Calculated properties

Crystal; Space group; Case; Functional; Remark; Result
ditungsten carbide (W2C); P-31m; nickel substitutional on tungsten, chemical-potential range limited by precipitation of the pure elements or by vacancies forming spontaneously, without other compounds as competing phases; optB86b-vdW on r2SCAN geometries; not checked against measurements; "dissolution energy of Ni from bulk Ni (W-rich) 0.61 eV; dissolution energy of Ni from bulk Ni (C-rich) 0.53 eV"
an extra Al atom in phosphosilicate glass with one P to eight Si; -; charge +3, Fermi level at mid-gap, mean over cells' lowest sites; r2SCAN meta-GGA; "not checked against measurements; the glass is a bond-switching model"; "formation energy with μ_Al = E(bulk Al) 2.63 eV; incorporation energy relative to an isolated Al atom -0.96 eV"
extra In atom in low-density amorphous SiO2; -; q = +1, midgap Fermi level, mean over the most stable site in each supercell; r2SCAN+rVV10 on r2SCAN geometries; "not checked against measurements; the glass is a bond-switching model"; "formation energy with μ_In = E(bulk In) 0.44 eV; incorporation energy relative to an isolated In atom -2.21 eV"
HfSiO4 glass; -; one triplet O2 molecule, at the minimum-energy site of one simulation cell, centre 3.1 Å from the closest atom of the guest-free glass, closest contact O···Hf = 2.78 Å; r2SCAN+rVV10; "not checked against measurements; a learned potential made the glass; bonds of the glass change; the search can miss sites where the gas takes an electron or reacts"; "dissolution energy (referenced to the free gas, negative if favorable) -0.41 eV; zero-point energy correction to the solution energy 0.02 eV"
iridium monosilicide (IrSi); Pnma; one O atom captured by the Ir monovacancy, O coordination: 2 Si + 1 Ir, vacancy E_f included, O ref.: H2O with H2 evolved, Ir ref.: pure element; PBEsol on rescaled r2SCAN geometries; not checked against measurements; "solution energy E_sol excluding zero-point energy 2.27 eV; ΔE_sol (with r2SCAN ZPE correction) 2.06 eV"
titanium trialuminide (TiAl3); I4/mmm; copper substitutional on titanium; RPBE on r2SCAN geometries; not checked against measurements; E_sol(Cu), μ_Cu = E_bulk(Cu), μ_Ti = E_bulk(Ti) 1.86 eV
a-SiOCN (11 at.% H, Si40O40N18C10H14 supercell); -; one CH4 molecule, at the minimum-energy site of one simulation cell, centre 2.76 Å from the closest atom of the guest-free glass, closest contact H···H = 2.38 Å; r2SCAN on r2SCAN+rVV10 geometries; "not checked against measurements; the glass is a bond-switching model"; dissolution energy (referenced to the free gas, negative if favorable) -0.06 eV
compacted amorphous SiO2; -; one Xe atom, at the minimum-energy site of one simulation cell, centre 2.69 Å from the closest atom of the guest-free glass, closest contact Xe···O = 3.01 Å; r2SCAN on r2SCAN+rVV10 geometries; "not checked against measurements; the glass is a bond-switching model"; dissolution energy (referenced to the free gas, negative if favorable) 1.14 eV
titanium monosilicide (TiSi); Pnma; one C atom captured by the Ti monovacancy, C coordination: 2 Si + 3 Ti, vacancy E_f included, C ref.: CH4 with H2 evolved, Ti ref.: pure element; r2SCAN meta-GGA; not checked against measurements; "solution energy E_sol excluding zero-point energy 5.92 eV; ZPE-corrected solution energy 5.36 eV"
SiCO glass without hydrogen (carbon content 9 at.%, represented by Si42C10O64); -; one Ne atom, at the minimum-energy site of one simulation cell, centre 2.92 Å from the closest atom of the guest-free glass, closest contact Ne···O = 2.93 Å; rev-vdW-DF2 on r2SCAN+rVV10 geometries; "not checked against measurements; the glass is a bond-switching model"; dissolution energy (referenced to the free gas, negative if favorable) -0.10 eV
an extra Ir atom in amorphous Si3N4; -; charge -1, Fermi level at mid-gap, mean over cells' lowest sites; r2SCAN+rVV10 on r2SCAN geometries; "not checked against measurements; a learned potential made the glass; the guest binds to a flaw of the glass in some cells; the glass settled further in some cells"; "formation energy with μ_Ir = E(bulk Ir) 1.76 eV; incorporation energy relative to an isolated Ir atom -5.82 eV"
Ni3Si; Pm-3m; B trapped at a vacancy of Si, B next to 12 Ni, including the vacancy's formation, B taken from B2H6 with release of H2, removed Si referred to the pure element; r2SCAN meta-GGA; not checked against measurements; "solution energy E_sol excluding zero-point energy 2.57 eV; ZPE-corrected solution energy 2.17 eV"